Simulation summary

We ran r2SCAN on the (100) surface of NbCrC (space group P4/nmm) (7.7 Å film) (remark: doubtful: it includes the strain energy of another functional's geometry) and found that its surface energy σ is 3.37 J/m^2.

We ran WC on CsCl-type HfRu and found that its calculated VBM–CBM gap is 0.00 eV.